Simulation summary

| Formula | Symmetry | Case | Theory | Result |
|---|---|---|---|---|
| NiV2O6 | P-1 | (100) surface | r²SCAN+U | specific surface energy 0.72 J/m^2 |
| LaCuOI2 | P21/m | (001) surface | DFT (r2SCAN) | specific surface energy 0.03 J/m^2 |
| Ta$_2$Te$_2$O$_{11}$ | Pnma | - | hybrid DFT (HSE06) | calculated energy gap 2.89 eV |
| Sr9Ti6O20(O2) | P2/m | (010) surface | r²SCAN+U | ionization energy 3.09 eV |